Zr2ZnN (Cmcm), neutral Zn vacancy
functional: r2SCAN meta-GGA
change of the net moment by a vacancy: 0.00 μB

AgMg2InTe4 (I-42m), neutral Te vacancy
functional: r2SCAN+rVV10
change of the net moment by a vacancy: 0.00 μB

tetragonal PbTl$_4$Te$_3$ (No. 140), neutral tellurium-site vacancy
functional: r2SCAN+rVV10
change of the net moment by a vacancy: 0.00 μB

monoclinic AgO (No. 14), neutral oxygen-site vacancy
functional: r2SCAN meta-GGA
change of the net moment by a vacancy: 0.00 μB